Computed values

Si vacancy in AgAlSiSe4 (I-4) was studied in r²SCAN+rVV10 with HSE06 band edges (remark: further charges may be stable), where its no. of unpaired electrons for defect charge +2 equals 0.00, its no. of unpaired electrons for defect charge +1 equals 1, its no. of unpaired electrons for defect charge 0 equals 0.00, its no. of unpaired electrons for defect charge -1 equals 1, its no. of unpaired electrons for defect charge -2 equals 2 and its no. of unpaired electrons for defect charge -3 equals 1.
Within r²SCAN with HSE06 band edges, a V$_{\mathrm{Ca}}$ center in CaZnO$_2$ (Pna2$_1$) (growth conditions most conducive to defect formation) is found to have a formation energy at the VBM for charge state +4 of 2.31 eV, a formation energy at the VBM for charge state +2 of 2.12 eV, a formation energy at the VBM for charge state +1 of 2.32 eV, a formation energy at the VBM for charge state -1 of 4.05 eV and a formation energy at the VBM for charge state -2 of 5.81 eV.
Within HSE06, Bi$_3$TeCl$_7$ (P3m1) is found to have a calculated monolayer bandgap E$_g$ of 3.21 eV.
cubic Laves phase LaRh$_2$(100) surface (terminated by a half layer of La, with 2 Rh beneath) was studied in r²SCAN, where its outward shift δz of outer La atoms with respect to mid-slab equals -0.24 Å.
The (11-20) surface of AlSiCN (P3m1) (ending in AlSiCN over AlSiCN) was studied in r²SCAN, where its E − E$_{VBM}$ of occupied surface states equals 0.38 eV, its energy of the lowest unoccupied surface state below the CBM equals 1.03 eV and its half the trace of the surface stress tensor (tensile positive) equals -0.8 N/m.
Rb$_2$MoS$_4$(001) surface (Pnma) (Rb-terminated, with 2 S beneath, from the bulk band edges) was studied in r²SCAN+rVV10, where its electron affinity χ equals 3.44 eV.
An In$_{\mathrm{Hf}}$ center in ferroelectric orthorhombic HfO$_2$ was studied in PBE0, where its metastable charge-state transition level (2-/-) referenced to the VBM equals 6.44 eV.
NiGe(0001) surface (P6$_3$/mmc) (terminated by a half layer of Ge, with Ni beneath) was studied in r²SCAN, where its work function Φ equals 4.60 eV.